When the aqueous-phase reaction of HF2⁻ with SiH2(OH)-SiH3 (Si cluster model) that breaks the Si-Si bond (3 additional explicit waters, etchant concentration 1 mol/L, associative mechanism, alternative to the lowest-energy path located) is calculated with ωB97M-V/SMD//B3LYP-D4 (remark: this method missed its lab check), the ΔG‡ at 25 °C (maximum rise in G from the reactants or any prior minimum) is 63.6 kJ/mol. We ran ωB97M-V/SMD//B3LYP-D4 on the aqueous cleavage of the Ge-H bond of Ge(GeH3)2F-H (a cluster model of germanium) by F⁻ (3 further explicit waters, etchant at 1 mol/L, associative path) (remark: this method missed its lab check; ωB97M-V's barriers for Ge and SiGe are far above those from measured etch rates) and found that its ΔG‡ at 25 °C (maximum rise in G from the reactants or any prior minimum) is 159.4 kJ/mol, its log10 of the per-bond transition state theory rate in s⁻¹ at 25 °C in 1 M etchant is -15.1 and its log_10 of the second-order transition-state theory rate constant per bond in M⁻¹ s⁻¹ (25 °C, dilute limit) is -15.1. We ran LC-ωPBE-D3(BJ)/SMD//B3LYP-D4 on the aqueous cleavage of the Zr-O bond of Zr(OH)3-OZr(OH)3 (a cluster model of ZrO2) by HO2⁻ (keeping its O-O bond) (3 further explicit waters, etchant at 1 mol/L, an alternative to the lowest path found, a path on which the metal first binds the new group) (remark: this method missed its lab check; the metal has fewer neighbors than in many solids, so may react far more easily than its film; the metal may hold too few waters; ωB97M-V's barriers on metals are below measured ones; forms with a further bridge, which can be much lower, were left out) and found that its ΔG‡ at 25 °C (maximum rise in G from the reactants or any prior minimum) is 52.3 kJ/mol. We ran LC-ωPBE-D3(BJ)/SMD//B3LYP-D4 on the cleavage of the Zn–O bond of the Zn(OH)(H2O)2–OZn(OH)(H2O)2 cluster by HCl in aqueous solution (model of In, Ga, Zn or Sn oxide, e.g. IGZO or ITO) (+3 explicit H2O, 1 M etchant in already associated form, alternative to the lowest route found, entering ligand binds the metal first) (remark: this method missed its lab check; rough, as a constrained structure stands in for a saddle; the metal has fewer neighbors than in many solids, so may react far more easily than its film; the metal may hold too few waters; ωB97M-V's barriers on metals are below measured ones; forms with a further bridge, which can be much lower, were left out) and found that its ΔG‡ at 25 °C (maximum rise in G from the reactants or any prior minimum) is 55.9 kJ/mol. We ran DLPNO-CCSD(T)/CBS//B3LYP-D4 plus ωB97M-V/SMD solvation on Si-Si bond cleavage in SiH2F-SiH3 (a cluster model of silicon) by F⁻ in aqueous solution (3 additional explicit waters, etchant concentration 1 mol/L, associative mechanism, alternative to the lowest-energy path located) (remark: this method missed its lab check; rough, as a constrained structure stands in for a saddle) and found that its ΔG‡ at 25 °C (maximum rise in G from the reactants or any prior minimum) is 68.2 kJ/mol. We ran ωB97M-V/C-PCM//B3LYP-D4 on hydrolysis of the Si–N bond in the silicon nitride cluster model Si(NH2)2F-NHSiH3 by water in aqueous solution (1 further explicit water, in pure water, associative path) (remark: this method missed its lab check; ωB97M-V's Si-N barriers are far below those from measured etch rates) and found that its ΔG‡ at 25 °C (maximum rise in G from the reactants or any prior minimum) is 76.8 kJ/mol and its decadic logarithm of the Eyring–Polanyi rate per bond in s⁻¹ at 25 °C in neat water is -0.7. We ran ωB97M-V/SMD//B3LYP-D4 on the aqueous cleavage of the In-O bond of In(OH)2(H2O)-OSn(OH)3 (a cluster model of an oxide of In, Ga, Zn or Sn, such as IGZO or ITO) by water (hydrolysis in pure H₂O, 3 explicit waters in addition to the reactants) (remark: this method missed its lab check; the metal has fewer neighbors than in many solids, so may react far more easily than its film; the metal may hold too few waters; ωB97M-V's barriers on metals are below measured ones; forms with a further bridge, which can be much lower, were left out) and found that its ΔG‡ at 25 °C (maximum rise in G from the reactants or any prior minimum) is 36.7 kJ/mol and its decadic logarithm of the Eyring–Polanyi rate per bond in s⁻¹ at 25 °C in neat water is 6.4. We ran r2SCAN-D4/SMD//B3LYP-D4 on the aqueous cleavage of the Ti-N bond of Ti(NH2)3-NHTi(NH2)3 (a cluster model of a nitrogen-rich nitride of Ti) by HF (extra explicit waters: 3, etchant: 1 M, path: new group binds to the metal first) (remark: this method missed its lab check; the metal has fewer neighbors than in many solids, so may react far more easily than its film; the metal may hold too few waters; ωB97M-V's barriers on metals are below measured ones; forms with a further bridge, which can be much lower, were left out) and found that its Δ‡G at 25 °C (greatest increase from the reactants or any preceding local minimum, counting those off the path) is 39.5 kJ/mol and its log10 of the per-bond transition state theory rate in s⁻¹ at 25 °C in 1 M etchant is 5.9. When the aqueous cleavage of the Ge-Ge bond of GeH2(GeH3)-GeH3 (a cluster model of germanium) by water (helped by F⁻) (with 3 extra water molecules treated explicitly, 1 mol L⁻¹ etchant, direct pathway involving no adduct) is calculated with ωB97M-V/SMD//B3LYP-D4 (remark: this method missed its lab check; ωB97M-V's barriers for Ge and SiGe are far above those from measured etch rates), the ΔG‡ at 25 °C (maximum rise in G from the reactants or any prior minimum) is 150.9 kJ/mol, the log10 of the per-bond transition state theory rate in s⁻¹ at 25 °C in 1 M etchant is -13.6 and the log_10 of the second-order transition-state theory rate constant per bond in M⁻¹ s⁻¹ (25 °C, dilute limit) is -13.6. We ran r2SCAN-D4/SMD//B3LYP-D4 on the HF-promoted aqueous hydrolysis of SiCl2(OH)-Cl at the Si-Cl bond (3 additional explicit waters, etchant concentration 1 mol/L, associative mechanism, alternative to the lowest-energy path located) (remark: this method missed its lab check) and found that its ΔG‡ at 25 °C (maximum rise in G from the reactants or any prior minimum) is 61.6 kJ/mol. When Si–Si bond cleavage by aqueous HF2⁻ at the (111)-like SiH-Si corner site of the H-terminated Si10 cage cluster (microsolvated by 3 extra waters, 1 mol/L etchant, associative route) is calculated with ωB97M-V/SMD//B3LYP-D4 (remark: this method missed its lab check; a lower path may exist), the ΔG‡ at 25 °C (maximum rise in G from the reactants or any prior minimum) is 112.8 kJ/mol, the log10 of the per-bond transition state theory rate in s⁻¹ at 25 °C in 1 M etchant is -7.0 and the log_10 of the second-order transition-state theory rate constant per bond in M⁻¹ s⁻¹ (25 °C, dilute limit) is -7.0. We ran ωB97M-V/C-PCM//B3LYP-D4 on the aqueous cleavage of the Si-Si bond of SiH2(SiH3)-SiH3 (a cluster model of silicon) by H2F3⁻ (3 further explicit waters, etchant at 1 mol/L, associative path) (remark: this method missed its lab check) and found that its ΔG‡ at 25 °C (maximum rise in G from the reactants or any prior minimum) is 107.3 kJ/mol and its log10 of the per-bond transition state theory rate in s⁻¹ at 25 °C in 1 M etchant is -6.0. When Sn–O bond cleavage in Sn(CH3)(OH)2-OSn(OH)2CH3 (tin-oxo photoresist cluster model) by NH3 in aqueous solution (3 addl. explicit H2O, 1 M etchant, alt. path (not lowest found), ligand association at the metal first) is calculated with ωB97M-V/SMD//B3LYP-D4 (remark: this method missed its lab check; the metal has fewer neighbors than in many solids, so may react far more easily than its film; the metal may hold too few waters; ωB97M-V's barriers on metals are below measured ones; forms with a further bridge, which can be much lower, were left out), the ΔG‡ at 25 °C (maximum rise in G from the reactants or any prior minimum) is 24.6 kJ/mol. We ran r2SCAN-D4/SMD//B3LYP-D4 on the aqueous cleavage of the Si-Si bond of SiH(OH)2-SiH3 (a cluster model of silicon) by water (3 further explicit waters, in pure water, an alternative to the lowest path found, associative path) (remark: this method missed its lab check) and found that its ΔG‡ at 25 °C (maximum rise in G from the reactants or any prior minimum) is 88.7 kJ/mol. When attack by two HF(aq) on the SiN_x model cluster Si(NH2)2(OH)-NHSiH3 with rupture of the Si–N bond (3 additional explicit water molecules, 1 M preassociated etchant, associative pathway) is calculated with LC-ωPBE-D3(BJ)/SMD//B3LYP-D4 (remark: this method missed its lab check; probably overstates the barrier, as another protonated group would leave first; ωB97M-V's Si-N barriers are far below those from measured etch rates), the ΔG‡ at 25 °C (maximum rise in G from the reactants or any prior minimum) is 54.3 kJ/mol and the log10 of the per-bond transition state theory rate in s⁻¹ at 25 °C with 1 M preformed etchant complex is 3.3. We ran ωB97M-V/C-PCM//B3LYP-D4 on the aqueous cleavage of the Si-N bond of SiF2-NH in the ring SiF2NH(SiH2NH)2 (a cluster model of silicon nitride) by HF2⁻ (3 further explicit waters, etchant at 1 mol/L, associative path) (remark: this method missed its lab check; ωB97M-V's Si-N barriers are far below those from measured etch rates) and found that its ΔG‡ at 25 °C (maximum rise in G from the reactants or any prior minimum) is 62.0 kJ/mol and its log10 of the per-bond transition state theory rate in s⁻¹ at 25 °C in 1 M etchant is 1.9. We ran ωB97M-V/SMD//B3LYP-D4 on the neutral hydrolysis of the Si-O bond in the silicon oxynitride cluster model Si(OSiH3)2(NH2)-OSiH3 in water (neat H₂O, 3 added explicit H₂O, associative route other than the lowest-lying one located) (remark: this method missed its lab check) and found that its ΔG‡ at 25 °C (maximum rise in G from the reactants or any prior minimum) is 84.0 kJ/mol. We ran ωB97M-V/C-PCM//B3LYP-D4 on the cleavage of the Ge-H bond in GeF3-H by aqueous F⁻ (3 additional explicit waters, etchant concentration 1 mol/L, associative mechanism, alternative to the lowest-energy path located) (remark: this method missed its lab check; rough, as a constrained structure stands in for a saddle; ωB97M-V's barriers for Ge and SiGe are far above those from measured etch rates) and found that its ΔG‡ at 25 °C (maximum rise in G from the reactants or any prior minimum) is 102.0 kJ/mol. When H3O⁺-assisted hydrolysis of the Ta–N bond of TaO(OH)2-NHTaO(OH)2 (a model cluster for the oxidized tantalum nitride surface) in water (3 extra explicit H2O, [etchant] = 1 M, hydrolysis pathway) is calculated with ωB97M-V/SMD//B3LYP-D4 (remark: this method missed its lab check; the metal has fewer neighbors than in many solids, so may react far more easily than its film; the metal may hold too few waters; ωB97M-V's barriers on metals are below measured ones; forms with a further bridge, which can be much lower, were left out), the ΔG‡ at 25 °C (maximum rise in G from the reactants or any prior minimum) is 42.0 kJ/mol and the log10 of the per-bond transition state theory rate in s⁻¹ at 25 °C in 1 M etchant is 5.4. When the aqueous-phase reaction of HF2⁻ with Si(OH)3-SiH2OH (Si cluster model) that breaks the Si-Si bond (microsolvated by 3 extra waters, 1 mol/L etchant, associative route) is calculated with PBE0-D3(BJ)/SMD//B3LYP-D4 (remark: this method missed its lab check), the ΔG‡ at 25 °C (maximum rise in G from the reactants or any prior minimum) is 67.7 kJ/mol and the log10 of the per-bond transition state theory rate in s⁻¹ at 25 °C in 1 M etchant is 0.9. When the aqueous cleavage of the Si-N bond of Si(NH2)-NH at a corner of the cage Si4(NH)6, whose other corners bear H (a cluster model of silicon nitride) by HF2⁻ (3 further explicit waters, etchant at 1 mol/L, an alternative to the lowest path found, associative path) is calculated with ωB97M-V/C-PCM//B3LYP-D4 (remark: this method missed its lab check; ωB97M-V's Si-N barriers are far below those from measured etch rates), the ΔG‡ at 25 °C (maximum rise in G from the reactants or any prior minimum) is 59.1 kJ/mol. When Si-N bond breaking in silicon nitride (modeled by the cluster Si(NHSiH3)3-NH2) by H2O with assistance from 1,2-ethanediamine in aqueous solution (microsolvated by 3 extra waters, 1 mol/L etchant, associative route) is calculated with ωB97M-V/SMD//B3LYP-D4 (remark: this method missed its lab check; ωB97M-V's Si-N barriers are far below those from measured etch rates), the ΔG‡ at 25 °C (maximum rise in G from the reactants or any prior minimum) is 63.8 kJ/mol, the log10 of the per-bond transition state theory rate in s⁻¹ at 25 °C in 1 M etchant is 1.6 and the log_10 of the second-order transition-state theory rate constant per bond in M⁻¹ s⁻¹ (25 °C, dilute limit) is 1.6. We ran r2SCAN-D4/SMD//B3LYP-D4 on H3PO4-assisted hydrolysis of the Si–N bond in the silicon nitride cluster model Si(NHSiH3)(NH2)2-NH2 in aqueous solution (microsolvated by 3 extra waters, 1 mol/L etchant, associative route) (remark: this method missed its lab check; ωB97M-V's Si-N barriers are far below those from measured etch rates) and found that its ΔG‡ at 25 °C (maximum rise in G from the reactants or any prior minimum) is 28.8 kJ/mol and its log10 of the per-bond transition state theory rate in s⁻¹ at 25 °C in 1 M etchant is 7.8. We ran ωB97M-V/C-PCM//B3LYP-D4 on the cleavage of the Ga–O bond in the Ga(OH)2(H2O)–OZn(OH)(H2O)2 cluster (a model of In, Ga, Zn or Sn oxide, e.g. IGZO or ITO) by aqueous HF (extra explicit waters: 3, etchant: 1 M, path: new group binds to the metal first) (remark: this method missed its lab check; the metal has fewer neighbors than in many solids, so may react far more easily than its film; the metal may hold too few waters; ωB97M-V's barriers on metals are below measured ones; forms with a further bridge, which can be much lower, were left out) and found that its ΔG‡ at 25 °C (maximum rise in G from the reactants or any prior minimum) is 24.9 kJ/mol and its log10 of the per-bond transition state theory rate in s⁻¹ at 25 °C in 1 M etchant is 8.4.